Simulation summary

formula, space group, case, theory, magnetic ions' share of the states at the poorer edge of that gap [%]
iron(II) bromide, C2/m, "double counting: following, kelvin: 600", PBEsol+DMFT at 600 K, 87
Mn5O13Sr5, P4/m, "double counting: following, kelvin: 600", PBEsol+DMFT at 600 K, 60
chromium(III) chloride, C2/m, -, PBEsol+DMFT at 600 K, 69
hexagonal FeInO3, -, -, PBEsol+DMFT at 600 K, 0.0
BaKO4Ru, P4/nmm, "double counting: following, kelvin: 600", PBEsol+DMFT at 600 K, 0.0
Ba2FeO4, Cmce, "double counting: following, kelvin: 600", PBEsol+DMFT at 600 K, 46
double perovskite barium nickel tungstate, -, -, PBEsol+DMFT at 600 K, 0.0
calcium manganite, Pnma, "double counting: following, kelvin: 600", PBEsol+DMFT at 600 K, 59
Cl5MnRb2, Cmc21, "double counting: following, kelvin: 600", PBEsol+DMFT at 600 K, 45
FeNa2S2, Ibam, "double counting: following, kelvin: 600", PBEsol+DMFT at 600 K, 79
Mo2NiO6, P42/mnm, "double counting: following, kelvin: 600", PBEsol+DMFT at 600 K, 0.0
Rb3V2Br9, P63/mmc, "double counting: following, kelvin: 600", PBEsol+DMFT at 600 K, 79
CoLa2MgO6, P21/c, "double counting: following, kelvin: 600", PBEsol+DMFT at 600 K, 71
CrMgO3, P-1, "double counting: following, kelvin: 600", PBEsol+DMFT at 600 K, 0.0
Li2MnVO4, P2/m, "double counting: following, kelvin: 600", PBEsol+DMFT at 600 K, 84
iron monochloride, F-43m, "double counting: following, kelvin: 600", PBEsol+DMFT at 600 K, 0.0
Cl5Cs2Mn, P4/mmm, "double counting: following, kelvin: 600", PBEsol+DMFT at 600 K, 44
Li2CoCl4, Cmmm, "double counting: following, kelvin: 600", PBEsol+DMFT at 600 K, 53
CrNbVO6, P42nm, "double counting: following, kelvin: 600", PBEsol+DMFT at 600 K, 80
manganese(III) oxide, Ibca, "double counting: following, kelvin: 600", PBEsol+DMFT at 600 K, 63
manganese selenide, P63mc, -, PBEsol+DMFT at 600 K, 0.0
O4V2Zn, Fd-3m, "double counting: following, kelvin: 600", PBEsol+DMFT at 600 K, 88
CdFeO3, P-1, "double counting: following, kelvin: 600", PBEsol+DMFT at 600 K, 44
Br6CsMnTi, P3m1, "double counting: following, kelvin: 600", PBEsol+DMFT at 600 K, 84